compound	space group	theory	high-frequency dielectric constant ε_∞ (r2SCAN)
C₄₁Si₃₉	I4̄m2, no. 119	DFT (r2SCAN)	6.55